Simulation summary

| Crystal | Symmetry | System | Theory | Remark | Result |
|---|---|---|---|---|---|
| CH3 adsorbed on Al-terminated θ-CuAl2(001) precovered with 2.2 Me-amd per nm² | - | 1.83 nm² cell, Me-amd: N,N'-dimethylacetamidinate | r2SCAN+rVV10//rev-vdW-DF2 | the same calculation in rev-vdW-DF2 missed its lab check on clean surfaces; the layer has a lower arrangement that the search missed | chemisorption or physisorption energy (negative if bound) -2.19 eV |
| the aqueous cleavage of the Hf-O bond of Hf(OH)3-OHf(OH)3 (a cluster model of HfO2) by HF2⁻ | - | 3 further explicit waters, etchant at 1 mol/L, a path on which the metal first binds the new group | LC-ωPBE-D3(BJ)/SMD//B3LYP-D4 | this method missed its lab check; includes the metal's uptake of water; the metal may hold too few waters; forms with a further bridge, which can be much lower, were left out | reactant-complex free energy at 25 °C, referenced to the free reactants -84.1 kJ/mol; relative Gibbs energy of TS1 (Hf-F bond forming and H transfer, 25 °C, separated reactants taken as zero) -70.5 kJ/mol; Gibbs free energy of the first intermediate (bond intact, new non-water ligand on the metal) relative to the separated reactants at 25 °C -141.4 kJ/mol; G_rel(TS2) at 25 °C (Hf–F bond making, isolated reactants = 0) -103.6 kJ/mol; Gibbs free energy of the second intermediate (bond intact, new non-water ligand on the metal) relative to the separated reactants at 25 °C -179.2 kJ/mol; free energy of the third transition state (Hf-O bond breaking) with respect to the isolated reactants at 25 °C -116.5 kJ/mol |
| Y2O3(111) (bixbyite, Ia-3, fluorinated surface, 3.1 F/nm²) | - | reaction Y(NMe2)* + 2 F* → Y vacancy + YF2(NMe2)(g) at a top Y atom (originally bonded to 3 O and 3 F), 1.94 nm² supercell | rev-vdW-DF2//r2SCAN+rVV10 | not checked against measurements | E_des(etch product) 7.19 eV |
| uncovered (111) face of aluminum | - | Pt atom (in C8H13Pt; bonded to 7 C, and to Al of the surface) of the adsorbed product of the step Pt(MeCp)Me3 → Pt(MeCp)Me2* + Me*, θ = 0.91 nm⁻² | r2SCAN on r2SCAN+rVV10 geometries | the product may have lower forms | atoms-in-molecules (AIM) charge on Pt in the ground state -0.17 e; Bader charge on core-ionised Pt, counting the hole's positive charge -0.02 e; number of electrons gained by the adsorbate on core-hole formation from Bader analysis, which overestimates the charge transfer 0.56 |
| initially bare Nb(110), after adsorbing 19.6 N per nm² | - | reaction NH3(g) → N(surface) + 3/2 H2(g), 0.92 nm² cell | rev-vdW-DF2//r2SCAN+rVV10 | r2SCAN+rVV10 missed its lab check | average ΔE of reaction over the coverage range from zero to the present coverage -1.65 eV |
| reaction Rh(acac)(cod)* → Rh(cyclo[CCH2CH2CHCHCH2CH2CH])(acac)* + H* on Rh(100) | - | acac: acetylacetonate, cod: 1,5-cyclooctadiene | optB88-vdW//rev-vdW-DF2 | this method puts whole depositions too far uphill | energy of reaction with all species adsorbed separately -0.56 eV |
| θ-TaN(0001), with a full layer of NH in the places of the next N | - | band of the N-H stretch of NH bonded to three Ta (12 modes per cell), 0.9 nm² cell | PBEsol | such values missed their lab check in r2SCAN+rVV10; an idealized termination | mean harmonic wavenumber weighted by IR intensity 3428 cm⁻¹ |
| zinc-blende GeSi | F-43m | substitutional Cd on the Si site, ordered host, defect in charge state -2, excluding free-carrier scattering | r2SCAN + T-matrix and Boltzmann transport | this method missed its lab check on dopants that give free carriers; the real, disordered material conducts heat much less well | n_defect for a 10% reduction in κL at 300 K 8.7e+17 cm^-3; n_defect for a 50% reduction in κL at 300 K 2.7e+19 cm^-3 |